Calculated properties

Formula & Space group & System & Method & Remark & Result \\
\hline
a-Al2O3 with an OH site density of 7.2 sites/nm² & - & bis(tert-butylimido)bis(dimethylamido)molybdenum adsorbed, surface cell area 2.22 nm² & transition-state theory on optB88-vdW//r2SCAN+rVV10 & not checked against measurements; includes a surface proton's move; one patch of a glass that a learned potential made; the slab has a lower form & Arrhenius activation energy of molecular desorption (250 °C) 1.65 eV; log10 of the rate constant of molecular desorption in s⁻¹ (150 °C) 5.0; log10 of the rate constant of molecular desorption in s⁻¹ (250 °C) 8.7; log10 of the rate constant of molecular desorption in s⁻¹ (350 °C) 11.3; log10 of the rate constant of molecular desorption in s⁻¹ (450 °C) 13.1 \\
hydroxylated wurtzite ZnO(0001), with 5.6 bridging OH per nm², after adsorbing 5.5 HCl per nm² & - & reaction HCl(g) → HCl(surface, split or whole), 1.08 nm² cell & RPA@PBEsol//r2SCAN+rVV10 & not checked against measurements; a rebuilt layer, which a real surface needn't reach; the polar slab has an unscreened field & mean reaction energy (from zero up to this coverage) -1.81 eV \\
gaseous [Ag(OH)]2 & - & - & PBE0-D3(BJ) & - & dipole moment 0.00 D; HOMO energy -6.38 eV; theoretical HOMO-LUMO gap 4.17 eV; zero-point energy 68.4 kJ/mol; standard entropy at 298 K 351 J/(mol K); harmonic wavenumber of the strongest infrared band 352 cm-1 \\
gas-phase dissociation Se(NEtMe)(OH)⁻ → Se(OH)⁻ + NEtMe & - & - & ωB97M-V//ωB97X-D3(BJ) & not checked against measurements & dissociation energy at 0 K 0.70 eV \\
ε-SnCu3 & Pmmn & crystal structure from r2SCAN, cell edges a, c, b in order of increasing length & LAK + Boltzmann transport with a constant mean free path & not checked against measurements & transverse orbital magnetoresistance Δρ/ρ (averaged over three axes, with field times mean free path at 100 T nm) 2.5 %; transverse orbital magnetoresistance Δρ/ρ (averaged over three axes, with field times mean free path at 1000 T nm) 47 %; longitudinal orbital magnetoresistance Δρ/ρ (averaged over three axes, with field times mean free path at 100 T nm) 1.1 %; longitudinal orbital magnetoresistance Δρ/ρ (averaged over three axes, with field times mean free path at 1000 T nm) 22 % \\
gas-phase reaction between MoO2Cl2 and CH3 yielding MoO2Cl and CH3Cl by abstraction & - & - & ωB97M-V//ωB97X-D3(BJ) & - & Eckart tunneling factor at the highest transition state (100 °C) 1.3; Eckart tunneling factor at the highest transition state (200 °C) 1.2; Eckart tunneling factor at the highest transition state (300 °C) 1.1; Eckart tunneling factor at the highest transition state (400 °C) 1.1 \\
O-adatom-covered hexagonal MoSi2(10-11) (Si-terminated) & - & supercell area of 1.07 nm² & RPBE//rev-vdW-DF2 & not checked against measurements; lies above a mixture of thinner and denser layers in rev-vdW-DF2 & mean formation energy per adsorbate (3.7 per nm², against O2(g)) -3.11 eV; mean formation energy per adsorbate (9.4 per nm², against O2(g)) -3.19 eV \\
clean copper (111) surface & - & reaction [C5H4N]* + Hf(MeCp)2Me(OMe) → Me* + [C5H4N]Hf(MeCp)2(OMe)* (Hf(MeCp)2Me(OMe) = methoxo(methyl)bis(methylcyclopentadienyl)hafnium) at a full inhibitor layer of pyridine (bound by pyridine → C5H4N* + ½ H2; 4.7 per nm²), less one molecule per cell,, surface cell area 1.48 nm², p = 10 Pa & transition-state theory on optB88-vdW//r2SCAN+rVV10 & not checked against measurements; from a constrained structure, not a true saddle; the final products' energy is unknown; with estimated vibrations & log10 of the net rate per site in s⁻¹, ignoring competing reactions (150 °C) -19.3; log10 of the net rate per site in s⁻¹, ignoring competing reactions (250 °C) -16.0; log10 of the net rate per site in s⁻¹, ignoring competing reactions (350 °C) -13.8 \\
a-SiOCN (11 at.% H, Si40O40N18C10H14 supercell) & - & reaction Si-O + HF → Si-F + H-O of one molecule with one Si-O bond, for one reaction site picked to give a low-energy product, where O joining 2 Si at 144° is displaced from Si bonded to 3 O and 1 C, breaking a 1.64 Å bond & r2SCAN+rVV10 & this method missed its lab check on reaction energies; the glass is a bond-switching model & reaction energy (from the free gas and the empty glass, negative if favourable) -1.44 eV \\
the gas-phase dissociative electron attachment e⁻ + Zr(OMe)4(CO) → Zr(OMe)4⁻ + CO & - & - & B2GP-PLYP-D3(BJ)//ωB97X-D3(BJ) & not checked against measurements & thermochemical threshold energy at 0 K 0.73 eV \\
single Sn adatom on a free-standing pristine 1T-PtSe2 monolayer & - & adatom binding site, substrate supercell of 48 atoms & r2SCAN+rVV10 & - & highest filled level relative to the vacuum (on the atom's side) -4.83 eV; lowest empty level relative to the vacuum (on the atom's side) -4.33 eV \\
layer of N,N'-dimethylacetamidinate adsorbed on Ru(10-15) & - & 1.69 nm² cell, Me-amd: N,N'-dimethylacetamidinate & optB88-vdW//rev-vdW-DF2 & not checked against measurements; a forced packing, past saturation & mean formation energy per adsorbate (4.7 per nm², against CH4(g), NH3(g) and H2(g)) 3.56 eV \\
gas-phase dissociation SiF2(OiPr)⁺ → SiF2⁺ + OiPr & - & - & ωB97M-V//ωB97X-D3(BJ) & not checked against measurements & dissociation energy at 0 K 6.05 eV \\
bare CoSi2(111), ending in a Si-Co-Si trilayer & - & surface Si atom (bonded to 3 Co and 3 Si, and to S of the adsorbate; level with the adsorbate-free surface's top heavy atom) beside reacted SF4 (split into FS (on Co and Si) and 3 × F (on Si)), coverage 0.91 per nm² & r2SCAN+rVV10 & other products may be lower & shortest bond length Si-Co 2.23 Å; longest bond length Si-Co 2.35 Å; shortest bond length Si-Si 2.52 Å; longest bond length Si-Si 2.59 Å; bond length Si-S (to the adsorbate) 2.18 Å \\
Al solute at the CSL-matched Cu(111)‖Ru(0001) interface & - & Γ = 1/0.72 atoms/nm², 13:12 interface supercell, twisted by 16.1°, Ru lattice strained -2.7% and -2.7% & RPBE & the same calculation in r2SCAN missed its lab check; an idealized interface, with no sites tried inside the Ru; the conductor would break within itself first & Rice-Wang change in the work of separation per solute atom (negative if embrittling) (solute on the Cu fracture surface) 0.35 eV \\
PtF6(a) + H(a) → PtF5(a) + HF(a) step at the silicon-terminated (011) plane of PtSi (indexed with b < a < c) & - & - & harmonic transition-state theory on r2SCAN+rVV10//rev-vdW-DF2 & the same calculation in rev-vdW-DF2 missed its lab check on barriers; the path may rise further; only an estimate, as no saddle converged; further bonds break past the saddle & log10 of the forward rate constant in s⁻¹ (200 °C, per site at unit coverages) 0.4; log10 of the forward rate constant in s⁻¹ (300 °C, per site at unit coverages) 2.6; log10 of the forward rate constant in s⁻¹ (400 °C, per site at unit coverages) 4.2; log10 of the backward rate constant in s⁻¹ (300 °C, per site at unit coverages) 0.1 \\